First-principles data

We ran DFT-PBEsol on a (010) surface slab of vanadium hafnium niobium carbide (VHf₃NbC₅) (≈9-Å-thick layer with the outermost Nb substituted by Ti, indices in the ordered crystal's lattice basis) and found that its calculated bandgap is 0.00 eV.
When Na2LiMoO3F3 [R3] is calculated with DFT-PBEsol, the crystal density is 3.401 g/cm³, the average nearest-neighbor distance is 1.970 Å, the a-axis length is 5.332 Å, the cell parameter along the c axis is 15.10 Å, the mean nearest-neighbour (NN) distance of sodium for a coordination number of 6 is 2.339 Å and the mean nearest-neighbour (NN) distance of lithium for a coordination number of 6 is 2.124 Å.
We ran DFT (r2SCAN) on tantalum replacing zirconium in ScZrAuZn intermetallic [P4mm] (1 in every 8 substituted) and found that its average DOS within approximately ±0.4 eV of the Fermi level is 0.752 states/eV per atom.
We ran MACE-MPA-0 (machine-learned potential) on the (112̄0) facet of Mo₃Ru₂Ni intermetallic [P6̄m2] (8.2 Å thick layer) and found that its specific surface energy is 2.68 J/m^2.
We ran DFT-PBEsol on Mg4Pd3Au [R-3m] and found that its lowest zone-center optical phonon frequency (negative if imaginary) is 70.43 cm⁻¹.
We ran DFT (r2SCAN) on the (1 0 0) facet of barium rhodium palladium antimonide (BaRhPdSb₂) [P4/nmm] (4.7 Å thick layer) and found that its specific surface energy is 0.62 J/m^2.
We ran DFT (r2SCAN) on the (100) surface of KLaNb2O6 [I-42m] (8.5 Å film) and found that its specific surface energy is 1.32 J/m^2.
We ran DFT (LDA) on a neutral tellurium-on-bismuth antisite in BiOS₂Te [P4/nmm] (40-site supercell) and found that its average DOS within approximately ±0.4 eV of the Fermi level is 0.189 states/eV per atom.
When a neutral tungsten-on-tantalum antisite (site 2 of 3) in tantalum tungsten molybdenum phosphide (Ta₃W₂Mo₃P₈) [Pm] (32-atom host supercell, chemical potentials taken from the elemental phases) is calculated with PET-MAD-S 1.6 (machine-learned potential), the E_form is 1.17 eV.
When GeInTe₃ [R3̄] is calculated with MACE-MPA-0+D3(BJ) (machine-learned potential), the polycrystalline shear modulus in the Voigt-Reuss-Hill approximation is 14.15 GPa, the aggregate Young's modulus Y (VRH) is 36.53 GPa, the elastic constant C11 is 64.11 GPa, the elastic constant C12 is 31.91 GPa, the elastic constant C13 is 14.79 GPa and the elastic constant C33 is 33.03 GPa.
We ran hybrid DFT (HSE06) on the (1 0 1) facet of WAl intermetallic [P4/nmm] (11.3 Å thick layer) and found that its average DOS within approximately ±0.2 eV of the Fermi level is 0.282 states/eV per atom.
When zirconium tantalum nitride (Zr₅TaN₆) [Pm] is calculated with WC, the average DOS within approximately ±0.4 eV of the Fermi level is 0.318 states/eV per atom.
We ran DFT-PBEsol on the (1 0 1) facet of MgTi intermetallic [P4/nmm] (16.4 Å thick layer) and found that its calculated bandgap is 0.00 eV.
When Ta substituting for Y in Mg7Y3Ru [P63/mmc] (1 in 12) is calculated with hybrid DFT (HSE06), the average DOS within approximately ±0.4 eV of the Fermi level is 0.522 states/eV per atom.
When a neutral zinc-on-germanium antisite in barium zinc germanide (Ba₄Zn₃Ge) [Pmm2] (32-site supercell) is calculated with DFT (r2SCAN), the avg. 1NN radial relaxation around the defect (+ outward, − inward) is -0.011 Å and the largest displacement magnitude among host-lattice atoms is 0.086 Å.
We ran r²SCAN+SOC on the (1 1 0) facet of ordered Hg₀.₅Zn₀.₅Se [I4̄2d] (4.2 Å thick layer) (remark: doubtful: it includes the strain energy of another functional's geometry) and found that its specific surface energy is 0.24 J/m^2.